Simulation summary

We ran DD-PBE0 on HSE06 geometries on a gallium vacancy (VGa) in wurtzite GaN (space group #186) (charge -2, spin 1/2, about Cs symmetry, nucleus: Ga with 4 N at 1.85 to 1.98 Å, 3.86 Å from the atom with the most spin, mean of 2 alike) (remark: the isotropic part lacks core polarization) and found that its isotropic ⁶⁹Ga hyperfine coupling a is -5.35 MHz and its axial ⁶⁹Ga hyperfine coupling b (A∥ = a + 2b) is 0.28 MHz.
When a hydrogen–vacancy defect pair (Hᵢ–V(Ga)) in monoclinic Ga₂O₃ (charge -1, spin 1/2, on the Ga site with 4 O at a mean 1.84 Å, about Cs symmetry, nucleus: Ga with 4 O at 1.82 to 1.86 Å, 4.27 Å from the atom with the most spin) is calculated with PBEsol on HSE06 geometries (remark: the isotropic part lacks core polarization), the isotropic ⁶⁹Ga hyperfine coupling a is -7.65 MHz and the axial ⁶⁹Ga hyperfine coupling b (A∥ = a + 2b) is 0.46 MHz.
We ran r²SCAN on HSE06 geometries on Li on Zn's site next to N on O's site in InGaZnO4 (space group P2/m) (Ga and Zn ordered in rows, charge +1, spin 1/2, on the O site with 2 Ga and 2 Zn at a mean 2.03 Å, about C1 symmetry, nucleus: Ga with 4 O at 1.87 to 2.06 Å and 1 N at 2.10 Å, 2.1 Å from the atom with the most spin) (remark: this charge is never the stable one; the isotropic part lacks core polarization; in a test radical the isotropic part was over 25% off the all-electron value) and found that its isotropic ⁶⁹Ga hyperfine coupling a is -12.3 MHz and its axial ⁶⁹Ga hyperfine coupling b (A∥ = a + 2b) is 7.42 MHz.
We ran DD-PBE0 on HSE06 geometries on a phosphorus–gallium divacancy (VP–VGa) in zinc-blende GaP (charge -1, spin 1/2, about Cs symmetry, nucleus: Ga with 4 P at 2.36 to 2.38 Å, 3.71 Å from the atom with the most spin, mean of 2 alike) (remark: this charge is never the stable one; the isotropic part lacks core polarization) and found that its isotropic ⁶⁹Ga hyperfine coupling a is 28.3 MHz and its axial ⁶⁹Ga hyperfine coupling b (A∥ = a + 2b) is 2.12 MHz.
We ran DD-PBE0 on HSE06 geometries on a vacancy–nitrogen defect pair (VGa–NAs) in ZB AsGa (charge -1, spin 1, about Cs symmetry, nucleus: Ga with 4 As at 2.44 to 2.47 Å, 2.44 Å from the atom with the most spin, mean of 2 alike) (remark: the isotropic part lacks core polarization) and found that its isotropic ⁶⁹Ga hyperfine coupling a is -17.5 MHz and its axial ⁶⁹Ga hyperfine coupling b (A∥ = a + 2b) is 1.89 MHz.